{"formula": "LaRh2In2B", "sg": "P4/mmm", "xc": "GGA-PBEsol", "density of states within about 0.2 eV of the Fermi energy [states/eV per atom]": 0.921, "elastic stiffness constant C11 [GPa]": 235.3, "elastic stiffness constant C12 [GPa]": 75.50, "elastic stiffness constant C13 [GPa]": 87.21, "elastic stiffness constant C33 [GPa]": 163.5, "elastic stiffness constant C44 [GPa]": 68.07}
{"formula": "Na2Rh", "sg": "Fm-3m", "case": "at 4 GPa", "xc": "HSE", "remark": "doubtful: a missing or small moment may come from starting with too little spin, or none", "density of states within about 0.2 eV of the Fermi energy [states/eV per atom]": 0.304, "maximum atom-resolved spin moment [Bohr magnetons]": 0.002}
{"formula": "CdCu2Zn2Se5", "sg": "R3m", "xc": "TASK", "density of states within about 0.2 eV of the Fermi energy [states/eV per atom]": 0.457}
{"formula": "AuFeI4", "sg": "I-4", "xc": "GGA-PBEsol", "remark": "not the ground state", "density of states within about 0.2 eV of the Fermi energy [states/eV per atom]": 0.371, "spin polarisation near the Fermi level [%]": -17.36, "maximum atom-resolved spin moment [Bohr magnetons]": 3.465}